DFT results

compound & space group & system & functional & remark & result \\
\hline
VSe$_2$ & R3m & - & r²SCAN+rVV10 & - & largest local spin magnetic moment μ$_{spin}$ 1.117 μ_B \\
Fe$_3$Ir & R$\bar{3}$m & (0001) slab, 3.4 Å film & HSE & - & work function φ 3.81 eV \\
SrBi$_2$Al$_2$O$_7$ & R32 & neutral Bi vacancy defect, 48-atom cell & GGA-PBEsol & - & net spin magnetic moment per cell 3 μ_B; largest local spin magnetic moment μ$_{spin}$ 0.639 μ_B \\
Pd$_7$Au & Fm$\bar{3}$m & Pt replacing Pd (next to 2 Au and 10 Pd), 1 in 28 & r²SCAN+rVV10 & - & substitution energy E$_{sub}$ 0.01 eV \\
Zr2Ir2NiCuAl2 & P-4m2 & - & HSE & - & average DOS within approximately ±0.4 eV of the Fermi level 0.504 states/eV per atom; VRH shear modulus G 35.68 GPa; Young's modulus (Voigt–Reuss–Hill average) 100.6 GPa; single-crystal elastic constant C11 229.9 GPa; single-crystal elastic constant C12 156.9 GPa; single-crystal elastic constant C13 170.8 GPa \\
CdHg$_5$Te$_6$ & P3m1 & neutral Te vacancy defect (site 4 of 6), 36-atom cell & B1WC & - & calculated largest energy gap near the Fermi level 0.246 eV; calculated E$_{LUMO}$ − E$_{HOMO}$ 0.246 eV \\
BaCu$_2$Sb$_2$ & P4/nmm & neutral Sb vacancy defect (4-fold site), 30-atom cell, from the pure elements & r²SCAN & - & E$_f$ 0.81 eV \\
ZrIrP & P$\bar{6}$2m & - & PET-MAD-S 1.6 (machine-learned potential) & - & formation energy from the elements -1.21 eV per atom \\
Na6WP4 & P63mc & As substituting for P (7-fold site), 1 in 16 & HSE & - & calculated largest energy gap near the Fermi level 1.849 eV; calculated E$_{LUMO}$ − E$_{HOMO}$ 1.849 eV \\
Ru$_4$Cu$_3$Al$_7$ & P4/mmm & - & GGA-PBEsol & - & average DOS within approximately ±0.4 eV of the Fermi level 0.360 states/eV per atom; VRH shear modulus G 95.39 GPa; Young's modulus (Voigt–Reuss–Hill average) 242.3 GPa; single-crystal elastic constant C11 279.0 GPa; single-crystal elastic constant C12 130.6 GPa; single-crystal elastic constant C13 121.8 GPa \\
η-AuSn$_4$ & Ccce & (010) slab, 5.9 Å film & r²SCAN & - & surface energy 0.37 J m⁻² \\
Ti$_2$Ir$_2$Au & P4/mbm & neutral Ir self-interstitial, 30-atom cell & HSE & - & average DOS within approximately ±0.4 eV of the Fermi level 0.384 states/eV per atom \\
Fr$_2$Pd$_3$Te$_4$ & Fmmm & Sr replacing Fr, 1 in 8 & r²SCAN & - & substitution energy E$_{sub}$ 0.32 eV \\
Ti$_4$IrAu & P4/mmm & Pt replacing Ir, 1 in 4 & r²SCAN+rVV10 & - & average DOS within approximately ±0.4 eV of the Fermi level 0.557 states/eV per atom \\
parkerite-type Ni$_3$Bi$_2$Se$_2$ & - & neutral Bi vacancy defect (site 1 of 2), 28-atom cell & GGA-PBEsol & - & average DOS within approximately ±0.4 eV of the Fermi level 0.457 states/eV per atom \\
MgSnN2 & I-42d & (110) surface, 5.1 Å film & MS1 & - & IP 4.91 eV \\
Hf3Rh2CuGaAl2 & Amm2 & (010) surface, 18.5 Å film & r²SCAN & - & surface energy 2.32 J m⁻² \\
YFe4As2 & P42/mnm & (100) surface, 3.6 Å film & MS-PBEl & - & work function φ 4.26 eV \\
BaSrSO & I$\bar{4}$m2 & - & LDA & - & mean atomic volume 23.7 Å³ per atom \\
TaRhNiZn & I$\bar{4}$m2 & (100) slab, 3.9 Å film & r²SCAN & - & work function φ 4.59 eV \\
Au$_6$Sn$_2$Bi$_3$Sb & Amm2 & - & GGA-PBEsol & - & mean atomic volume 23.8 Å³ per atom \\
Ru$_2$Co$_3$ & - & (100) slab, about 11 Å thick ({211} on the underlying cubic axes), with Ag for the outermost Ru & HISS & - & average DOS within approximately ±0.2 eV of the Fermi level 0.323 states/eV per atom; spin polarization around the Fermi energy -25.09 %; largest local spin magnetic moment μ$_{spin}$ 2.309 μ_B \\
MnSeF & P3m1 & freestanding sheet, 2 layers & LDA+U & - & magnetization M 1.36 Bohr magnetons per atom \\
CaRuPd$_2$Ga$_4$ & R$\bar{3}$m & neutral Ca vacancy defect, 32-atom cell, from the pure elements & rev-vdW-DF2 & doubtful: it includes the strain energy of another functional's geometry & E$_f$ 2.89 eV \\
BaMo$_2$F$_8$ & Immm & (010) slab, 4.2 Å film & GGA-PBEsol & not the ground state & surface energy 0.08 J m⁻² \\
LiCu$_2$TaSe$_2$S$_2$ & P2 & - & r²SCAN & - & calculated band gap E$_g$ 1.87 eV \\
ZnInAsSe & R3m & (11$\bar{2}$0) slab, 16.7 Å film & HSE & - & calculated band gap E$_g$ 1.54 eV \\
Ag4GeSb3Te8 & R-3m & neutral Ag vacancy (site 2 of 2), 32-atom cell, from the pure elements & r²SCAN+SOC & doubtful: it includes the strain energy of another functional's geometry & E$_f$ -0.06 eV \\
CaPb2Br6 & C2/m & - & MS1 & doubtful: it includes the strain energy of another functional's geometry & formation energy from the elements -1.37 eV per atom \\
V$_5$S$_8$ & C2/m & Mo replacing vanadium (site 2 of 3), 1 in 10 & SevenNet-0 (machine-learned potential) & - & substitution energy E$_{sub}$ 0.38 eV \\
TaAg & Pm$\bar{3}$m & - & SCAN & - & mixing energy relative to Ta and Ag in the Im$\bar{3}$m structure 638.4 meV per atom \\
Sc$_2$ZrCoCu$_2$Al$_3$ & Amm2 & - & TM & doubtful: it includes the strain energy of another functional's geometry & formation energy from the elements -0.44 eV per atom \\